Simulation summary

At the binary-encounter-Bethe (BEB) theory on G0W0 levels//ωB97X-D3(BJ) level, gaseous In(iPr)3 (name: triisopropylindium) (remark: not checked against measurements) shows a total electron-impact ionization cross section at 70 eV of 32.6 Å², a total electron-impact ionization cross section at 100 eV of 31.5 Å², a total electron-impact ionization cross section at 200 eV of 24.8 Å², a total electron-impact ionization cross section at 500 eV of 14.6 Å² and a total electron-impact ionization cross section at 1000 eV of 8.84 Å².
At the binary-encounter-Bethe (BEB) theory on G0W0 levels//ωB97X-D3(BJ) level, gaseous HfCpMe3 (name: (cyclopentadienyl)trimethylhafnium) (remark: not checked against measurements) shows a total electron-impact ionization cross section at 70 eV of 27.3 Å², a total electron-impact ionization cross section at 100 eV of 26.2 Å², a total electron-impact ionization cross section at 200 eV of 20.4 Å², a total electron-impact ionization cross section at 500 eV of 11.8 Å² and a total electron-impact ionization cross section at 1000 eV of 7.09 Å².
According to binary-encounter-Bethe (BEB) theory on G0W0 levels//ωB97X-D3(BJ), gaseous AlF(NH2) (name: amidofluoroaluminium) (remark: not checked against measurements) has a total electron-impact ionization cross section at 70 eV of 6.77 Å², a total electron-impact ionization cross section at 100 eV of 6.67 Å², a total electron-impact ionization cross section at 200 eV of 5.44 Å², a total electron-impact ionization cross section at 500 eV of 3.28 Å² and a total electron-impact ionization cross section at 1000 eV of 2.01 Å².
According to binary-encounter-Bethe (BEB) theory on G0W0 levels//ωB97X-D3(BJ), gaseous Co(SiH3)(CO)2 (name: dicarbonyl(silyl)cobalt) (remark: not checked against measurements; a ground state's spin is unsure) has a total electron-impact ionization cross section at 70 eV of 14.2 Å², a total electron-impact ionization cross section at 100 eV of 14.2 Å², a total electron-impact ionization cross section at 200 eV of 12.1 Å², a total electron-impact ionization cross section at 500 eV of 7.63 Å² and a total electron-impact ionization cross section at 1000 eV of 4.79 Å².
According to binary-encounter-Bethe (BEB) theory on G0W0 levels//ωB97X-D3(BJ), gaseous FeCl2(CO)4 (name: tetracarbonyldichloroiron) (remark: not checked against measurements) has a total electron-impact ionization cross section at 70 eV of 21.5 Å², a total electron-impact ionization cross section at 100 eV of 21.8 Å², a total electron-impact ionization cross section at 200 eV of 18.4 Å², a total electron-impact ionization cross section at 500 eV of 11.5 Å² and a total electron-impact ionization cross section at 1000 eV of 7.15 Å².
According to binary-encounter-Bethe (BEB) theory on Hartree-Fock orbitals with an ωB97M-V threshold, gaseous TaCl4(NiPr2) (name: tetrachloro(diisopropylamido)tantalum) (remark: not checked against measurements) has a total electron-impact ionization cross section at 70 eV of 32.4 Å², a total electron-impact ionization cross section at 100 eV of 31.6 Å², a total electron-impact ionization cross section at 200 eV of 25.1 Å², a total electron-impact ionization cross section at 500 eV of 14.7 Å² and a total electron-impact ionization cross section at 1000 eV of 8.87 Å².
At the binary-encounter-Bethe (BEB) theory on G0W0 levels//ωB97X-D3(BJ) level, gaseous In(OH)2 (name: dihydroxoindium) (remark: not checked against measurements) shows a total electron-impact ionization cross section at 70 eV of 8.57 Å², a total electron-impact ionization cross section at 100 eV of 8.68 Å², a total electron-impact ionization cross section at 200 eV of 7.45 Å², a total electron-impact ionization cross section at 500 eV of 4.72 Å² and a total electron-impact ionization cross section at 1000 eV of 2.96 Å².